Task: estimate the LDA result for Mg₄SSeTe₂ (Amm2) (remark: doubtful).
Answer: hole mass (harmonic mean over directions) 0.481 m_e

Q: What does PBEsol give for NaAgLiRhH₆ (F-43m)?
A: The hole mass (harmonic mean over directions) is 0.832 m_e, the shear modulus (Hill average) is 33.72 GPa, the Young's modulus (Hill average) is 85.35 GPa, the highest zone-centre vibration of the computed cell is 2060 cm⁻¹, the Poisson's ratio (Hill average) is 0.266 and the longitudinal speed of sound in a polycrystal is 4.720 km/s.

Task: estimate the PBEsol result for BaSrCdAs₂ (Cmc2₁).
Answer: hole mass (harmonic mean over directions) 0.233 m_e, shear modulus (Hill average) 25.35 GPa, Young's modulus (Hill average) 63.22 GPa, Poisson's ratio (Hill average) 0.247 and longitudinal speed of sound in a polycrystal 3.703 km/s

Task: estimate the PBEsol+D3(BJ)-ATM result for RbKAg₂Se₂ (P4mm) (remark: doubtful).
Answer: hole mass (harmonic mean over directions) 0.679 m_e

Task: estimate the TASK result for InGeS₃ (C2/m) (remark: doubtful).
Answer: hole mass (harmonic mean over directions) 0.933 m_e

Task: estimate the r2SCAN result for Cs2AuCl (P4/mmm).
Answer: hole mass (harmonic mean over directions) 0.618 m_e

Q: What does PBEsol give for magnesium hafnate (C2/m) (remark: doubtful)?
A: The hole mass (harmonic mean over directions) is 2.117 m_e.

Task: estimate the PBEsol result for CdB₂SiO₆ (R-3).
Answer: hole mass (harmonic mean over directions) 1.668 m_e, shear modulus (Hill average) 81.54 GPa, Young's modulus (Hill average) 211.2 GPa, elastic constant C11 409.2 GPa and elastic constant C12 131.1 GPa

Q: What does r2SCAN+rVV10 give for In₄BiSb₃S₄ (P1)?
A: The hole mass (harmonic mean over directions) is 0.547 m_e and the energy of mixing from InSbS and InBiS in the C2/m structure is -0.517 meV/atom.

Q: What does r2SCAN give for Ga₂AlP₂As (I-4m2)?
A: The hole mass (harmonic mean over directions) is 0.249 m_e.

Q: What does TASK give for CsMgAuS₂ (Cmme) (remark: doubtful)?
A: The hole mass (harmonic mean over directions) is 0.566 m_e.

Task: estimate the r2SCAN+D3(BJ) result for Ga4SeS3 (Cm).
Answer: hole mass (harmonic mean over directions) 0.431 m_e

Q: What does LDA give for CsK₂TlCl₄ (P2/m)?
A: The hole mass (harmonic mean over directions) is 1.393 m_e.

Q: What does LDA give for PbSiS₄ (I-4) (remark: doubtful: it relaxed to a cell whose proportions differ from the given one's by over 8%)?
A: The hole mass (harmonic mean over directions) is 0.548 m_e, the shear modulus (Hill average) is 12.38 GPa, the Young's modulus (Hill average) is 31.39 GPa, the elastic constant C11 is 35.65 GPa and the elastic constant C12 is 6.48 GPa.

Q: What does r2SCAN-L give for Cs2LiAlCl6 (P-3m1)?
A: The hole mass (harmonic mean over directions) is 2.176 m_e.

Task: estimate the r2SCAN result for Be₂AuGaSe₄ (I-42m).
Answer: hole mass (harmonic mean over directions) 0.333 m_e

Q: What does TASK give for Hg₃MgS₂Se₂ (Cmm2)?
A: The hole mass (harmonic mean over directions) is 0.342 m_e.

Task: estimate the vdW-DF-C09 result for Sr₂SF₂ (P-3m1) (remark: doubtful).
Answer: hole mass (harmonic mean over directions) 1.429 m_e

Q: What does r2SCAN+D4 give for CsMgN3O6 (R3) (remark: doubtful)?
A: The hole mass (harmonic mean over directions) is 4.398 m_e.

Task: estimate the r2SCAN result for Be₂Cd₃Se₅ (R3m).
Answer: hole mass (harmonic mean over directions) 0.359 m_e

Q: What does TASK give for Pb3CdTe4 (C2/m)?
A: The hole mass (harmonic mean over directions) is 0.224 m_e.

Task: estimate the PBEsol result for Y₃CuZrS₇ (P6₃mc) (remark: doubtful).
Answer: hole mass (harmonic mean over directions) 1.337 m_e

Q: What does r2SCAN+D3(BJ) give for ScPS2Se2 (C2)?
A: The hole mass (harmonic mean over directions) is 1.226 m_e.

Task: estimate the HSE06 result for NaGaSe2O8 (C2/m) (remark: doubtful).
Answer: hole mass (harmonic mean over directions) 1.947 m_e